Computed values

1. BaSrPtSi, (11-20)-oriented film, thickness: approx. 11 Å, indexing: ordered cell: DFT-PBEsol density of states within about 0.2 eV of the Fermi level 0.815 states/eV per atom
2. Hf3MoRu2, (110)-oriented film, ~11 Å thick, outermost Ru replaced by Ir: hybrid DFT (HSE06) density of states within about 0.2 eV of the Fermi level 0.615 states/eV per atom
3. Fe4Pt4Ni (#139): HISS density of states within about 0.2 eV of the Fermi level 0.248 states/eV per atom, spin polarisation near the Fermi level -9.66 %, largest spin moment on one atom 3.345 μB
4. Ta2VC2 (R-3m), (11-20) surface, 9.2 Å film: HISS+SOC density of states within about 0.2 eV of the Fermi level 0.384 states/eV per atom
5. SrRuAgP (#129), (100) slab, 7.9-Å-thick slab: DFT (r2SCAN) density of states within about 0.2 eV of the Fermi level 0.586 states/eV per atom
6. Zr4ZnGaC2 (#187), (11-20) slab, 4.9-Å-thick slab: EV93 density of states within about 0.2 eV of the Fermi level 0.884 states/eV per atom
7. PtPdSi4 (#166), (11-20) slab, 8.2-Å-thick slab: hybrid DFT (HSE06) density of states within about 0.2 eV of the Fermi level 0.149 states/eV per atom
8. Zr5Mo (#123), (110) slab, 7.0-Å-thick slab: DFT-PBEsol density of states within about 0.2 eV of the Fermi level 1.489 states/eV per atom